DFT results

Task: estimate the r²SCAN+rVV10 on rescaled PBEsol geometries result for the (430) face of Rh in Fm-3m (miscut from (110), without reconstruction) (remark: not checked against measurements; run without spin, though a magnetic state lies lower).
Answer: surface energy 3.1 J/m2

Task: estimate the r²SCAN+rVV10 result for a freestanding Al2O3 thin film with (010) surfaces and 10 cation layers derived from the bulk θ structure (C2/m) (indices for (a, b, c) = (11.8, 2.9, 5.6) Å, 3 HF(ads) per 64 Å² on each side) (remark: not checked against measurements).
Answer: surface energy (mean of both faces, relative to the crystal and free HF at 0 K) 0.3 J/m2, relative energy (bulk R-3c corundum plus free HF at 0 K taken as zero) 136.1 meV per cation, relative energy of the source crystal with respect to bulk corundum-type α (R-3c) 76.9 meV per cation and E_ads per HF on the clean slab (negative if exothermic) -2.463 eV

Q: What does r²SCAN+rVV10 give for a slab model of the orthorhombic Pca21 HfO2 (100) surface (free-standing, 6 cation layers) (bare slab, polar direction along c) (remark: not checked against measurements; it may have no barrier to the lower form; only metastable)?
A: The surface energy (mean of both faces) is 2.0 J/m2, the energy measured from that of the bulk P21/c monoclinic structure is 566.9 meV per cation, the excess energy over the most stable geometry identified for the same slab is 16 meV per cation and the magnitude of the vacuum-level offset between the two faces is 0.00 eV.

Q: What does one-shot HSE06 on r²SCAN+rVV10 orbitals and geometries give for a freestanding rutile-type GeO2 (P42/mnm) nanosheet with (101) faces and a thickness of 6 cation layers (2×1 slab, coverage of 6 H2O per 46 Å² on each face) (remark: the same calculation in r2SCAN+rVV10 missed its lab check)?
A: The surface energy (mean of both faces, relative to the crystal and free H2O at 0 K) is -0.6 J/m2 and the E_ads per H2O on the clean slab (negative if exothermic) is -1.067 eV.